DFT results

r2SCAN+rVV10 on rev-vdW-DF2 geometries run on bare α-Al2O3(0001), ordered monolayer of the carboxylic acid C13H23F3O2 (R-COOH → RCOO* + H*, R = 12,12,12-trifluorododecyl, H* on a surface anion) (remark: not checked against measurements; a small difference, which magnifies errors; at one density or more, includes a rearrangement of the surface; at one density or more, a surface atom has sunk, which raises the work function, and another form may be as low) finished: energy change per molecule added on taking the packing density from 3.41 to 3.83 per nm² (negative if energy is released) = -4.0 eV
optB88-vdW//r2SCAN+rVV10 run on bare W(110), inhibitor layer of benzenethiol (bound by PhSH → C6H5* + S* + ½ H2), 1.48 nm² cell (remark: r2SCAN+rVV10 missed its lab check on layers' densities and losses; the first product reacted further; this form may be reached only by further steps) finished: reaction energy per molecule for raising the grafting density from 0 to 0.7 nm⁻² = -5.13 eV, reaction energy per molecule for raising the grafting density from 0.7 to 1.3 nm⁻² = -5.21 eV, reaction energy per molecule for raising the grafting density from 1.3 to 2 nm⁻² = -4.29 eV, reaction energy per molecule for raising the grafting density from 2 to 2.7 nm⁻² = -2.62 eV
rev-vdW-DF2 run on pristine m-HfO2(-111), ordered monolayer of the phosphonic acid C12H27O3P (R-PO(OH)2 → RPO3H* + H*, R = dodecyl, H* on a surface anion) (remark: not checked against measurements; a small difference, which magnifies errors; at one density or more, a proton has passed between the heads, so the equation gives their average form; at one density or more, protons moved, so the layer isn't quite the equation's product) finished: energy change per molecule added on taking the packing density from 2.29 to 4.58 per nm² (negative if energy is released) = -2.6 eV
r2SCAN+rVV10 run on TiN (100), bare, inhibitor layer of methanesulfonic acid (bound by MeSO3H → CH3SO3* + ½ H2), cell footprint 1.78 nm² (remark: this method missed its lab check on layers' densities and losses) finished: reaction energy per molecule for raising the grafting density from 0 to 0.6 nm⁻² = -3.04 eV, reaction energy per molecule for raising the grafting density from 0.6 to 1.1 nm⁻² = -3.08 eV, reaction energy per molecule for raising the grafting density from 1.1 to 1.7 nm⁻² = -3.08 eV, reaction energy per molecule for raising the grafting density from 1.7 to 2.2 nm⁻² = -3.00 eV, reaction energy per molecule for raising the grafting density from 2.2 to 3.4 nm⁻² = -2.95 eV, reaction energy per molecule for raising the grafting density from 3.4 to 3.9 nm⁻² = -2.94 eV
r2SCAN+rVV10 run on amorphous SiO2 with 4.1 OH per nm², inhibitor layer of (dimethylamino)trimethylsilane (bound by SiMe3(NMe2) + H* → SiC3H9* + C2H7N), 1.45 nm² cell (remark: this method missed its lab check on layers' densities and losses; one patch of a glass that a learned potential made; the slab has a lower form) finished: reaction energy per molecule for raising the grafting density from 0 to 0.7 nm⁻² = -1.06 eV, reaction energy per molecule for raising the grafting density from 0.7 to 1.4 nm⁻² = -1.03 eV, reaction energy per molecule for raising the grafting density from 1.4 to 2.1 nm⁻² = -0.81 eV, reaction energy per molecule for raising the grafting density from 2.1 to 2.8 nm⁻² = -0.66 eV, reaction energy per molecule for raising the grafting density from 2.8 to 3.4 nm⁻² = -0.21 eV
r2SCAN+rVV10 run on Cu (100), bare, inhibitor layer of (dimethylamino)trimethylsilane (bound by SiMe3(NMe2) → SiC5H14N* + ½ H2), cell footprint 1.01 nm² (remark: this method missed its lab check on layers' densities and losses; its electronic state is in doubt; the full layer is unfavourable at 200 °C and 100 Pa) finished: reaction energy per molecule for raising the grafting density from 2 to 3 nm⁻² = 1.09 eV
r2SCAN+rVV10 on rev-vdW-DF2 geometries run on bare (110)-oriented molybdenum surface, ordered monolayer of the amine C10H6F17N (R-NH2 → RNH2*, R = 1H,1H,2H,2H-perfluorodecyl) (remark: not checked against measurements; a small difference, which magnifies errors) finished: energy change per molecule added on taking the packing density from 2.38 to 2.86 per nm² (negative if energy is released) = -2.1 eV, energy change per molecule added on taking the packing density from 2.86 to 3.58 per nm² (negative if energy is released) = -1.5 eV